SrTe2O5 (P21/c) by r2SCAN => energy spacing of the two uppermost valence bands 0.03 eV
TlIn₃S₅ (C2/m) by r2SCAN => energy spacing of the two uppermost valence bands 0.04 eV
RaSr₂Mn₂Si₄O₁₄ (C2) by r2SCAN+U => cell volume per atom 13 Å3/atom
Li3AuO2 (P42/mnm) by r2SCAN + SOC => VB spin splitting 0.00 meV, valence-band spin-splitting coefficient α 0.00 eV Å, conduction band spin-splitting energy 0.00 meV, SOC-induced spin-splitting parameter α (conduction band) 0.00 eV Å